Computed values

Y$_2$Co$_3$Si (No. 166) was studied in DFT (r2SCAN), where its electronic DOS at the Fermi energy equals 0.43 per eV per atom.
Within DFT (r2SCAN), ScFe$_3$B$_4$ (No. 63) is found to have an electronic DOS at the Fermi energy of 0.29 per eV per atom.
Within DFT (r2SCAN), Ag$_3$Al$_4$ (No. 160) is found to have an electronic DOS at the Fermi energy of 0.24 per eV per atom.
La$_2$TaIr$_3$Si$_4$ (No. 115) was studied in DFT (r2SCAN), where its electronic DOS at the Fermi energy equals 0.64 per eV per atom.
Co2TiIn (P4/mmm) was studied in DFT (r2SCAN), where its electronic DOS at the Fermi energy equals 0.49 per eV per atom.
Within DFT (r2SCAN), Pd$_5$ZnAs (No. 123) is found to have an electronic DOS at the Fermi energy of 0.31 per eV per atom.
Within DFT (r2SCAN), Am2O2Se (P-3m1) is found to have an electronic DOS at the Fermi energy of 0.56 per eV per atom.
Within DFT (r2SCAN), V$_6$MnFe$_5$ (No. 71) is found to have an electronic DOS at the Fermi energy of 0.64 per eV per atom.
Ag$_3$Au$_3$Zn$_{10}$ (No. 189) was studied in DFT (r2SCAN), where its electronic DOS at the Fermi energy equals 0.18 per eV per atom.
Fe$_2$CoRuSb$_8$ (No. 10) was studied in DFT (r2SCAN), where its electronic DOS at the Fermi energy equals 0.13 per eV per atom.
CuNb$_4$C$_2$S$_4$ (No. 156) was studied in r²SCAN+rVV10, where its electronic DOS at the Fermi energy equals 0.28 per eV per atom.
Mn$_6$AlGe (No. 123) was studied in DFT (r2SCAN), where its electronic DOS at the Fermi energy equals 0.49 per eV per atom.